crystal & space group & functional & remark & mixing energy relative to C and Ge in the Fd$\bar{3}$m structure [meV atom⁻¹] \\
\hline
tetragonal GeC$_3$ & No. 115 & DFT (LDA) & doubtful: the cell and its end members may not have kept one structure & 807.2 \\